orthorhombic AuF2 (gold fluoride) (No. 64), +2% uniaxial deformation along [001]
functional: HISS
calculated bandgap: 0.00 eV

tetragonal ordered Rb0.5K0.5HCl2 (No. 97)
functional: r²SCAN-L
E_form: -1.40 eV per atom